DFT results

Task: estimate the r2SCAN result for Cd on In's site next to P on In's site in zinc-blende InP (F-43m) (charge +1).
Answer: Bader charge of P (one atom 1.3 Å from the defect's centre) -0.52 e, Bader charge of P (one atom 2.1 Å from the defect's centre) 0.07 e, Bader charge of P (mean over 2 atoms 3.0 Å from the defect's centre) -0.55 e, Bader charge of P (mean over 2 atoms 3.3 Å from the defect's centre) -0.81 e, Bader charge of In (mean over 2 atoms 3.5 Å from the defect's centre) 0.82 e and Bader charge of In (mean over 2 atoms 3.6 Å from the defect's centre) 0.82 e